Calculations on the He_i defect in Ir2Ni10Y5 (Imm2, no. 44) with r2SCAN yield a change in total cell magnetisation on addition of one helium atom of 0.00 μB.